{"formula": "Si", "sg": "Fd-3m", "case": "ordered alloy with Ga on 1 of 16 Si sites, neutral Si15Ga cell of symmetry F-43m, in shear on (111) along [11-2], other stresses relaxed", "xc": "RPBE", "true shear stress τ at γ = 21% [GPa]": 6.57, "true shear stress τ at γ = 24.5% [GPa]": 6.85, "true shear stress τ at γ = 28% [GPa]": 7.02, "true shear stress τ at γ = 31.5% [GPa]": 7.03, "true shear stress τ at γ = 35% [GPa]": 6.84}
{"formula": "Cu", "sg": "Fm-3m", "case": "under a constant hydrostatic pressure of 4 GPa, in shear on (111) along [11-2], other stresses relaxed, stress and strain counted from the hydrostatic state", "xc": "DFT-PBEsol", "true shear stress τ at γ = 1.4% [GPa]": 0.56, "true shear stress τ at γ = 3.5% [GPa]": 1.27, "true shear stress τ at γ = 7% [GPa]": 2.12, "true shear stress τ at γ = 10.5% [GPa]": 2.57, "true shear stress τ at γ = 12.2% [GPa]": 2.64, "true shear stress τ at γ = 14% [GPa]": 2.65}
{"formula": "RhAl", "sg": "Pm-3m", "case": "in shear on (112) along [-1-11], other stresses relaxed", "xc": "DFT-r2SCAN", "true shear stress τ at γ = 1.4% [GPa]": 1.59, "true shear stress τ at γ = 3.5% [GPa]": 3.34, "true shear stress τ at γ = 7% [GPa]": 4.87, "true shear stress τ at γ = 10.5% [GPa]": 6.62, "true shear stress τ at γ = 14% [GPa]": 8.38, "true shear stress τ at γ = 17.5% [GPa]": 9.98}
{"formula": "indium phosphide", "sg": "F-43m, #216", "case": "ordered Ga-for-In substitution (1 per 4 In sites), charge-neutral In3GaP4 cell with P-43m symmetry, sheared on the (111) plane in the [11-2] direction, remaining stresses relaxed to zero", "xc": "RPBE", "true shear stress τ at γ = 21% [GPa]": 3.93, "true shear stress τ at γ = 24.5% [GPa]": 4.24, "true shear stress τ at γ = 28% [GPa]": 4.50, "true shear stress τ at γ = 31.5% [GPa]": 4.68, "true shear stress τ at γ = 35% [GPa]": 4.79, "true shear stress τ at γ = 38.5% [GPa]": 4.78}
{"formula": "cubic aluminum", "sg": "Fm-3m, #225", "case": "under (111)[11-2] shear, all other stress components relaxed", "xc": "RPBE", "remark": "past the first instability in r2SCAN", "true shear stress τ at γ = 17.5% [GPa]": 3.00, "true shear stress τ at γ = 19.6% [GPa]": 3.06, "true shear stress τ at γ = 21% [GPa]": 3.03, "true shear stress τ at γ = 22.8% [GPa]": 2.93, "true shear stress τ at γ = 24.5% [GPa]": 2.76}
{"formula": "hexagonal ruthenium", "sg": "P63/mmc, #194", "case": "relaxed shear on the (0001) plane in the [1-100] direction at a fixed hydrostatic pressure of −2 GPa, stress and strain measured from equilibrium at that pressure", "xc": "DFT-PBEsol", "true shear stress τ at γ = 1.4% [GPa]": 2.83, "true shear stress τ at γ = 3.5% [GPa]": 6.97, "true shear stress τ at γ = 7% [GPa]": 13.2, "true shear stress τ at γ = 10.5% [GPa]": 17.2, "true shear stress τ at γ = 12.2% [GPa]": 18.1, "true shear stress τ at γ = 14% [GPa]": 17.8}
{"formula": "BN", "sg": "F-43m", "case": "in shear on (111) along [11-2], other stresses relaxed", "xc": "DFT-r2SCAN", "true shear stress τ at γ = 21% [GPa]": 55.1, "true shear stress τ at γ = 24.5% [GPa]": 60.2, "true shear stress τ at γ = 28% [GPa]": 64.3, "true shear stress τ at γ = 30.6% [GPa]": 66.9, "true shear stress τ at γ = 31.5% [GPa]": 67.1, "true shear stress τ at γ = 32.4% [GPa]": 66.3}
{"formula": "hexagonal tantalum nitride", "sg": "P-6m2, #187", "case": "WC-type, (10-10)[0001] shear, other stress components relaxed", "xc": "RPBE", "true shear stress τ at γ = 1.4% [GPa]": 3.12, "true shear stress τ at γ = 3.5% [GPa]": 7.72, "true shear stress τ at γ = 7% [GPa]": 14.9, "true shear stress τ at γ = 10.5% [GPa]": 20.6, "true shear stress τ at γ = 12.2% [GPa]": 22.5, "true shear stress τ at γ = 14% [GPa]": 23.4}